Computed values

crystal  space group  theory  average volume per atom [Å³/atom]
LaMg2SnGe  I4mm  r²SCAN  24.6
Ca2NiRh3Ge4  P-4m2  r²SCAN  17.5